crystal	space group	case	method	remark	result
amorphous HfO2 (6.7 OH per nm²) that has undergone O-H* + MoO2Cl2 → O-MoO2Cl* + HCl	-	reaction MoO2Cl* + H2 → MoHOCl(OH)*, 1.19 nm² cell	ωB97M-V//r2SCAN+rVV10	not checked against measurements; one patch of a glass that a learned potential made	reaction energy (from the separated reactants to the adsorbed products) 0.12 eV
diamond cubic Si	Fd-3m, No. 227	Ni_Si center, net spin 0 μB at charge 0 and 1 μB at charge -1	HISS	the spin is unsure; such values missed their lab check	vertical emission energy if radiative (electron capture at charge 0) 0.48 eV; vertical photoionization energy (electron release from charge -1) 0.92 eV; vertical emission energy if radiative (hole capture at charge -1) 0.50 eV; vertical photoionization energy (hole release from charge 0) 0.94 eV
HfSi2	Cmcm	Si on Hf's site	RPBE + dilute-defect thermodynamics	not checked against measurements	effective (Arrhenius) formation energy at 300 °C (stoichiometric crystal) 1.45 eV; effective (Arrhenius) formation energy at 300 °C (0.2 at.% excess Hf) 3.15 eV; effective (Arrhenius) formation energy at 300 °C (0.2 at.% excess Si) 0.60 eV
Ta2Si	I4/mcm, No. 140	vacancy-mediated Ta self-diffusion jump, 3.26 Å jump with fractional vector 0.5, 0.17, 0	PBEsol + a wind-force scattering model	the same calculation in r2SCAN missed its lab check; its sign is often wrong in transition metals	electron-wind coefficient K, the wind's effective charge times the resistivity (negative if pushed along the electron flow) (current along the jump) -97 μΩ cm
HfZrO4	Pc, No. 7	V_Hf center, polar orthorhombic phase, Hf and Zr in alternate (001) planes, charge -1, spin 1/2, about C1 symmetry, nucleus: Zr with 7 O at 2.02 to 2.42 Å, 2.42 Å from the atom with the most spin	HSE06	the state is in doubt; the isotropic part is numerically unsure by about 3 MHz; the isotropic part lacks core polarization	isotropic ⁹¹Zr hyperfine coupling a 0.79 MHz
BaAu2Sb2	P2_1/m, No. 11	r2SCAN structure, axes b < a < c	r2SCAN with spin–orbit coupling + Boltzmann transport with a constant mean free path	the same calculation in r2SCAN missed its lab check; without dispersion, so weakly bound layers or chains may lie too far apart; so anisotropic that a polycrystal's value can lie far from the mean	apparent carrier density from the size of the mean Hall coefficient at 295 K 7.59 ×10²² cm⁻³; Hall mobility at 295 K per nm of mean free path 0.322 cm²/(V s)
Co(0001) at full monolayer H* coverage on fcc sites	-	(dimethylamino)trimethylsilane adsorbed, 0.84 nm² cell, gas at 10 Pa	transition-state theory on r2SCAN+rVV10	not checked against measurements; another reaction may be faster	log10 of the equilibrium fractional coverage by the intact molecule, ignoring reactions (250 °C) -7.2
adlayer of atomic Ti on Si/Ti-terminated C54-TiSi2(131) (axes a < b < c)	-	1.11 nm² cell	RPBE//rev-vdW-DF2	not checked against measurements; the surface itself rearranges; lies above a mixture of thinner and denser layers in rev-vdW-DF2	mean formation energy per adsorbate (3.6 per nm², against Ti(s)) 0.35 eV
gas-phase reaction Ir(acac)(cod) + H2 → IrH(cod) + Hacac	-	acac: acetylacetonato, cod: 1,5-cyclooctadiene	ωB97M(2)//PBE0-D3(BJ)	not checked against measurements	reaction enthalpy at 298 K 207.4 kJ/mol
SiO2 glass with six Si atoms per OH group (represented by Si36O75H6)	-	reaction Si-OH + HF → Si-F + H2O of one molecule with one Si-OH bond, at one 1.61 Å bond picked as typical, with the attacked Si bonded to 4 O, and the leaving O to 1 H and 1 Si at an angle of 124° to the bond	r2SCAN on r2SCAN+rVV10 geometries	barely checked against measurements; the glass is a bond-switching model; probably about 0.2 eV too low, to judge by coupled cluster on molecules; the highest of 2 saddles	transition-state energy (relative to the free gas and the empty glass) 0.68 eV; activation barrier (from the molecule's lowest state beside the bond) 1.21 eV
aqueous ligand substitution [GaF5(H2O)]²⁻ + F⁻ → [GaF6]³⁻ + H2O	-	-	PBE0-D3(BJ)/SMD//B3LYP-D4 with 12 explicit outer waters	the same calculation in ωB97M-V/SMD missed its lab check; the method's mean absolute error on like measurements is 2.2 log units	log10 of the binding constant at 25 °C -0.5
bare β-Ga2O3 (010) surface	-	Cl atom (in ClMoO2; bonded to Mo, and to Ga of the surface) of the adsorbed product of the step MoO2Cl2 → MoO2Cl* + Cl*, coverage 0.73 per nm²	HSE06 ΔSCF on r2SCAN+rVV10 geometries	not checked against measurements; the surface is metastable, as it has a lower form; the product may have lower forms	core-level Cl 2p3/2 binding-energy shift (relative to Cl bonded to Mo in gaseous MoO2Cl2) -1.41 eV
zincite (ZnO)	-	Mn_Zn center, charge +2, spin 3/2, about Cs symmetry	PBEsol on HSE06 geometries	-	net spin on all the Mn atoms 2.62 electrons; net spin on all the O atoms 0.30 electrons; net spin on all the Zn atoms 0.07 electrons
W(110), with half a layer of O in threefold hollows (2×1) versus amorphous SiO2 with 4.1 OH per nm²	-	initial uptake of (cyclopentadienyl)tris(dimethylamido)hafnium with no inhibitor, precursor at 10 Pa	transition-state theory on r2SCAN+rVV10 (no better than guessing on published processes)	this method missed its lab check on sticking probabilities; first steps on ideal surfaces, not a film's selectivity; one patch of a glass that a learned potential made; the limits are for a further step that takes 1 s or no time; the slab has a lower form; this approach missed its lab check on selectivity; uptake on O-covered W may be too high	lower limit of log10 of the uptake rate on O-covered W over that on SiO2 (250 °C) -1.4; lower limit of log10 of the uptake rate on O-covered W over that on SiO2 (350 °C) -3.4; upper limit of log10 of the uptake rate on O-covered W over that on SiO2 (250 °C) 0.0; upper limit of log10 of the uptake rate on O-covered W over that on SiO2 (350 °C) 0.0
aqueous half-reaction [FeF4(H2O)2]⁻ + e⁻ ⇌ [FeF4]²⁻ + 2 H2O	-	-	ωB97M-V/C-PCM//B3LYP-D4 with no outer waters and a literature proton hydration energy	the same calculation in ωB97M-V/SMD missed its lab check	standard reduction potential vs SHE -0.28 V
amorphous Ga-Zn oxide (Ga:Zn = 1:2)	-	O atom (bonded to 1 Ga and 2 Zn at 1.86 to 1.93 Å), defect-free, quenched sample 2	LAK on r2SCAN geometries	such values missed their lab check; a learned potential made the glass	quadrupole coupling C_Q of ¹⁷O 3.50 MHz